We ran DFT-PBEsol on a (110)-oriented surface of V3Se4 in C2/m, #12 (12.8 Å film) (remark: not the ground state) and found that its work function φ is 4.75 eV.
When a (101)-oriented surface of Y6In3O2 in I4/mmm, #139 (13.7 Å film) is calculated with r2SCAN+rVV10, the work function φ is 2.74 eV.
When a (11-20)-oriented surface of ordered Y2AgIn0.5Ga0.5 in R-3m, #166 (12.8 Å film) is calculated with DFT (r2SCAN), the work function φ is 3.61 eV.
We ran DFT-PBEsol on a (010)-oriented surface of Ni5Si in Cmmm, #65 (10.2 Å film) and found that its work function φ is 4.99 eV.
We ran hybrid DFT (HSE06) on a (10-10)-oriented surface of Sc2Fe3Al in P63/mmc, #194 (8.6 Å film) (remark: doubtful) and found that its work function φ is 3.35 eV.
When a (10-10)-oriented surface of UPdSn in P63/mmc, #194 (8.5 Å film) is calculated with DFT-PBEsol, the work function φ is 4.70 eV.
We ran DFT-PBEsol on a (100)-oriented surface of BaCaGe in Pnma, #62 (12.7 Å film) (remark: doubtful) and found that its work function φ is 3.60 eV.
We ran r2SCAN+SOC on a (110)-oriented surface of CsCl-type ScAu (19.0 Å film) and found that its work function φ is 3.69 eV.